First-principles data

Q: What does LAK on r2SCAN geometries give for the O atom (of those within 4 Å) whose 1s level changes most at an O vacancy holding one H (charge +1) in amorphous InGaZnO4 generated with a cooling rate of 3 K/ps (remark: such values missed their lab check; a learned potential made the glass; some sites include a lasting rearrangement of the glass)?
A: The absolute value of C_Q(¹⁷O), averaged over 21 sites is 3.40 MHz, the smallest absolute ¹⁷O NQCC (C_Q) of 21 oxygen sites is 1.74 MHz, the ¹⁷O NMR quadrupolar coupling magnitude abs(C_Q), highest of 21 sites is 5.87 MHz, the spread (1 s.d.) in the absolute value of the nuclear quadrupole coupling constant C_Q of ¹⁷O among 21 sites is 1.12 MHz, the absolute value of C_Q(¹⁷O), averaged over the 3 sites with 2 In + 1 Ga coordination is 3.49 MHz and the absolute value of C_Q(¹⁷O), averaged over the 3 sites with 1 In + 2 Ga coordination is 4.70 MHz.